{"compound": "elemental silicon (Si)", "system": "Ru interstitial, charge +1, spin 1/2, about D2d symmetry, nucleus: Si with 4 Si at 2.35 Å, 5.95 Å from the atom with the most spin, mean of 4 alike", "method": "r2SCAN on HSE06 geometries", "remark": "the isotropic part lacks core polarization", "²⁹Si Fermi contact term [MHz]": -6.24, "²⁹Si anisotropic HFCC A_aniso (A∥ = A_iso + 2A_aniso) [MHz]": -0.86}
{"compound": "4H-carborundum", "space_group": "P63mc", "system": "N interstitial complexed with an O interstitial, 4H polytype, charge +2, spin 1/2, about Cs symmetry, nucleus: Si with 4 C at 1.85 to 1.90 Å, 2.77 Å from the atom with the most spin, mean of 2 alike", "method": "DD-PBE0 on HSE06 geometries", "remark": "the isotropic part lacks core polarization", "²⁹Si Fermi contact term [MHz]": -52.6, "²⁹Si anisotropic HFCC A_aniso (A∥ = A_iso + 2A_aniso) [MHz]": -7.92}
{"compound": "α-quartz silicon(IV) oxide", "system": "C-on-Si substitution complexed with a P-on-Si substitution, charge 0, spin 1/2, about C1 symmetry, nucleus: Si with 4 O at 1.61 to 1.63 Å, 2.7 Å from the atom with the most spin", "method": "HSE06 hybrid DFT", "remark": "this charge is never the stable one; the isotropic part lacks core polarization", "²⁹Si Fermi contact term [MHz]": -4.45, "²⁹Si anisotropic HFCC A_aniso (A∥ = A_iso + 2A_aniso) [MHz]": -1.42}
{"compound": "beta-Si3N4", "space_group": "P63/m", "system": "B on Si's site next to B on Si's site, charge -1, spin 1/2, about Cs symmetry, nucleus: Si with 4 N at 1.73 to 1.76 Å, 3.28 Å from the atom with the most spin, mean of 4 alike", "method": "DD-PBE0 on HSE06 geometries", "remark": "the isotropic part lacks core polarization", "²⁹Si Fermi contact term [MHz]": 2.72, "²⁹Si anisotropic HFCC A_aniso (A∥ = A_iso + 2A_aniso) [MHz]": -0.55}